Simulation summary

According to r2SCAN meta-GGA, a (10$\bar{1}$0)-oriented surface of yttrium silver aluminum germanide YAgAl$_4$Ge$_2$ [#166] (6.1 Å thick) has an electronic density of states near the Fermi level (within about 0.2 eV) of 0.401 states/eV per atom.

At the vdW-DF3-opt2 level, a (0 1 0)-oriented surface of calcium phosphide CaP$_4$ [#14] (7.7 Å thick) shows an ionization energy of 4.6 eV.

According to DFT (PBEsol), a (1 0 0)-oriented surface of intermetallic Sc$_2$NiIn$_2$Sn$_4$ [#65] (4.2 Å thick) has an electronic density of states near the Fermi level (within about 0.2 eV) of 0.629 states/eV per atom.

At the DFT-LDA level, a (1 0 0)-oriented surface of ruthenium oxide RuO$_2$ [#136] (6.7 Å thick) shows a work function Φ of 6.0 eV. Measurements on RuO2 (P42/mnm) find a work function of 4.9 eV.

According to optB88-vdW, a (0001) surface slab of intermetallic Ir$_2$In$_3$ (approx. thickness 11 Å, Cd instead of the outermost In) has a calculated electronic band gap of 0.0 eV.

According to r2SCAN meta-GGA, a manganese-on-rhodium substitution (Mn$_{Rh}$) (4-fold site) in intermetallic La$_2$Rh$_3$CuAl$_4$ [#115] (1 out of 12) has a unit-cell parameter a of 4.265 Å, a c-axis lattice parameter of 10.44 Å, a doped-site bond distance d$_{avg}$, averaged over the 4 nearest neighbours of 2.584 Å and a ΔV/V (per-atom volumes) of 0.656 %.

At the DFT (PBEsol) level, a sulfur-on-selenium substitution (S$_{Se}$) (next to 3 Cd and 1 Zn) in Cd$_3$ZnSe$_2$Te$_2$ [#6] (1 out of 8) shows a substitution energy E$_{sub}$ of -0.1 eV.

At the r2SCAN meta-GGA level, an antimony-on-silicon substitution (Sb$_{Si}$) (site 3 of 4) in titanium nickel silicide TiNi$_3$Si$_4$ [#26] (6.25% Sb substitution) shows a unit-cell parameter a of 3.018 Å, a lattice constant b of 12.32 Å, a c-axis lattice parameter of 5.618 Å, a doped-site bond distance d$_{avg}$, averaged over the 10 nearest neighbours of 2.678 Å and a ΔV/V (per-atom volumes) of 3.095 %.